PbY2Te4 [C2/m], carriers: electrons, per-atom: 0.1 / DFT (r2SCAN) / SC transition temperature (r2SCAN, electron-doped, 0.1 e⁻/atom): 0.2 K / anisotropic T_c at a doping of 0.1 electrons per atom (r2SCAN): 0.2 K / electron-phonon coupling strength calculated with r2SCAN for 0.1 added electrons per atom: 0.37 / ω_log (r2SCAN, electron doping of 0.1 e/atom): 7.9 meV
ZnSiAsP [#9], carriers: electrons, per-atom: 0.1 / DFT (r2SCAN) / SC transition temperature (r2SCAN, electron-doped, 0.1 e⁻/atom): 4.6 K / anisotropic T_c at a doping of 0.1 electrons per atom (r2SCAN): 4.7 K / electron-phonon coupling strength calculated with r2SCAN for 0.1 added electrons per atom: 0.66 / ω_log (r2SCAN, electron doping of 0.1 e/atom): 15.4 meV